Calculated properties

NbSi2 (niobium disilicide) (P6222), interstitial boron diffusion, at the highest saddle for diffusion within the (001) plane, B next to 2 Si and 1 Nb, host Si displaced off the lattice sites by r2SCAN (remark: rough, from a coarse k-mesh) → relaxation volume ΔV_rel 8.5 Å³
α-calcium fluoride, magnesium-vacancy pair (Mg_Ca–V_Ca), in the lowest form on its migration path by PBEsol (remark: not checked against measurements) → V_rel (q = -2, E_F = VBM) 9.4 Å³, relaxation volume ΔV_rel of the -2 charge state, Fermi energy at the conduction band edge -12.3 Å³
RuO2 (ruthenium(IV) oxide) (P42/mnm), interstitial sulfur diffusion, at the highest saddle for diffusion in three dimensions, S next to 3 O, host Ru displaced off the lattice sites by r2SCAN (remark: run without spin, though r2SCAN would give the crystal moments; rough, from a coarse k-mesh) → relaxation volume ΔV_rel 16.0 Å³
rutile germania, rhodium incorporated on the germanium sublattice (Rh_Ge), in its lowest form at each charge by DD-r2SCAN (remark: not checked against measurements) → V_rel (q = +1, E_F = VBM) 3.4 Å³, relaxation volume ΔV_rel of the +1 charge state, Fermi energy at the conduction band edge 11.7 Å³
bixbyite scandia, zinc-vacancy pair (Zn_Sc–V_Sc), in the lowest form on its migration path by HSE06 (remark: the pair may not be bound; a rival form or path lies close; not checked against measurements) → V_rel (q = -4, E_F = VBM) 13.0 Å³, relaxation volume ΔV_rel of the -4 charge state, Fermi energy at the conduction band edge 7.8 Å³
4H-silicon carbide, chlorine-titanium pair (Cl_C–Ti_Si), in its lowest form at each charge by r2SCAN (remark: not checked against measurements) → V_rel (q = +3, E_F = VBM) 14.9 Å³, relaxation volume ΔV_rel of the +3 charge state, Fermi energy at the conduction band edge 16.0 Å³, slope of defect formation energy vs. (001) biaxial tensile strain, charge state +3, Fermi level at VBM -624 meV/%, dE_f/dε (uniaxial stress ∥ [100], tensile ε > 0, q = +3, E_F = E_VBM) -249 meV/%
rhombohedral LaAlO3 (R-3c), Cl on O's site next to a vacancy of O, in the lowest form on its migration path by r2SCAN (remark: rough, as the host's stress is far from linear; the pair may not be bound; a rival form or path lies close; not checked against measurements) → V_rel (q = +3, E_F = VBM) 16.6 Å³, relaxation volume ΔV_rel of the +3 charge state, Fermi energy at the conduction band edge 13.7 Å³
HfZrO4 (HZO) (Pc), lanthanum-strontium pair (La_Zr–Sr_Hf), an ordered alloy, in its lowest form at each charge by HSE06 (remark: not checked against measurements) → V_rel (q = -1, E_F = VBM) 28.6 Å³, relaxation volume ΔV_rel of the -1 charge state, Fermi energy at the conduction band edge 26.9 Å³, slope of defect formation energy vs. (001) biaxial tensile strain, charge state -1, Fermi level at VBM -473 meV/%, dE_f/dε (uniaxial stress ∥ [100], tensile ε > 0, q = -1, E_F = E_VBM) -76 meV/%
sapphire (aluminum oxide), carbon-copper pair (C_O–Cu_i), in its lowest form at each charge by DD-r2SCAN (remark: the spin is unsure; not checked against measurements) → V_rel (q = +1, E_F = VBM) 14.7 Å³, relaxation volume ΔV_rel of the +1 charge state, Fermi energy at the conduction band edge 22.8 Å³
anatase TiO2 (I41/amd), interstitial Au, in the lowest form on its migration path by HSE06 (remark: not checked against measurements) → V_rel (q = +3, E_F = VBM) 14.7 Å³, relaxation volume ΔV_rel of the +3 charge state, Fermi energy at the conduction band edge 14.1 Å³
wurtzite GaN (P63mc), S on N's site next to interstitial H, in its lowest form at each charge by DD-r2SCAN (remark: the pair may not be bound; not checked against measurements) → V_rel (q = +2, E_F = VBM) 17.0 Å³, relaxation volume ΔV_rel of the +2 charge state, Fermi energy at the conduction band edge 29.1 Å³, slope of defect formation energy vs. (001) biaxial tensile strain, charge state +2, Fermi level at VBM -367 meV/%, strain derivative of the defect formation energy for uniaxial stress along [100] (tensile strain positive), charge state +2, E_F at the VBM, minimum over defect orientations -156 meV/%, maximum strain derivative of the defect formation energy over orientations, uniaxial tension along [100], charge state +2, Fermi level at the VBM -106 meV/%
monoclinic ZrO2 (P21/c), Ti on Zr's site next to a vacancy of O, in its lowest form at each charge by HSE06 (remark: not checked against measurements) → V_rel (q = +2, E_F = VBM) -4.6 Å³, relaxation volume ΔV_rel of the +2 charge state, Fermi energy at the conduction band edge -5.8 Å³, slope of defect formation energy vs. (001) biaxial tensile strain, charge state +2, Fermi level at VBM 135 meV/%, dE_f/dε (uniaxial stress ∥ [100], tensile ε > 0, q = +2, E_F = E_VBM) 65 meV/%